DFT results

When a free-standing 2D crystal of Si3GeSSe7 is calculated with PBEsol, the average distance from each atom to its closest neighbor is 2.436 Å, the thickness excluding van der Waals radii is 2.996 Å, the a-axis length is 3.454 Å, the cell parameter along the b axis is 12.05 Å and the mean distance between the silicon site and the 6 closest atoms is 2.449 Å.
When InAlAsBi [P3m1] (on the lattice of InAlAsSb) is calculated with PBE, the average distance from each atom to its closest neighbor is 2.574 Å and the mean distance between the bismuth site and the 4 closest atoms is 2.754 Å.
When In3PAsBi [Pm] (+1.6% biaxial (001) strain at constant perpendicular cell length) is calculated with PBE, the average distance from each atom to its closest neighbor is 2.707 Å, the minimum first-shell distance around Bi is 2.905 Å and the distance from bismuth to the furthest atom in its first coordination sphere is 2.931 Å.
When TaW2Mo2C5 [P3m1] (+1.5% shear strain between [1-100] and [0001]) is calculated with PBE, the average distance from each atom to its closest neighbor is 2.189 Å, the minimum first-shell distance around Mo is 2.163 Å and the distance from molybdenum to the furthest atom in its first coordination sphere is 2.233 Å.
We ran PBEsol on In2GaAlO6 [Cm] (+4.5% [100]/[010] shear strain) and found that its average distance from each atom to its closest neighbor is 1.935 Å, its minimum first-shell distance around O is 1.857 Å and its distance from oxygen to the furthest atom in its first coordination sphere is 2.373 Å.
We ran PBEsol on CrFeB8 [P2/m] (+2.4% biaxial (001) strain at constant perpendicular cell length) and found that its average distance from each atom to its closest neighbor is 1.782 Å, its minimum first-shell distance around B is 1.709 Å and its distance from boron to the furthest atom in its first coordination sphere is 2.280 Å.
We ran PBEsol on a sheet of Hf3NbSe8 and found that its average distance from each atom to its closest neighbor is 2.622 Å, its thickness excluding van der Waals radii is 3.220 Å, its a-axis length is 7.260 Å and its mean distance between the niobium site and the 6 closest atoms is 2.607 Å.
When In3GaN4 [Pm] (+2% biaxial strain in the (001) plane, other dimensions held) is calculated with PBE, the average distance from each atom to its closest neighbor is 2.104 Å, the minimum first-shell distance around Ga is 2.004 Å and the distance from gallium to the furthest atom in its first coordination sphere is 2.095 Å.